First-principles data

formula, symmetry, system, method, remark, result, experimental value
Sc3In2GaN6, P-3m1, -, HSE06, -, computed widest band gap in the vicinity of the Fermi level 1.692 eV; computed energy of the lowest unoccupied state relative to the highest occupied state 1.692 eV, -
Y2Sc4InN7, Imm2, "neutral In-on-Y antisite (site 2 of 2), 28-atom cell", mBEEF, -, computed widest band gap in the vicinity of the Fermi level 1.269 eV; computed energy of the lowest unoccupied state relative to the highest occupied state 1.269 eV, -
ordered AlP0.75As0.25, P3m1, "substitutional Si on the As site (Si_As), 1 in every 4 substituted", HSE06, doubtful, computed widest band gap in the vicinity of the Fermi level 1.676 eV; total spin moment m_s of the cell 0.000 μ_B; largest single-site spin moment (m_max) 0.000 μ_B, -
InAlN2, Pmm2, -, GW (G0W0@PBEsol), -, computed widest band gap in the vicinity of the Fermi level 1.472 eV; computed energy of the lowest unoccupied state relative to the highest occupied state 1.472 eV, "Al0.5In0.5N (alloy, wurtzite, P63mc): optical gap 2.56 eV (film, sputtered on sapphire, degenerate n-type 10^20-10^21 cm-3, Burstein-Moss shifted)"